Computed values

formula	symmetry	system	theory	calculated smallest direct gap [eV]
LaAlSe2	P21, No. 4	on the lattice of LaGaSe2	PBE0	1.649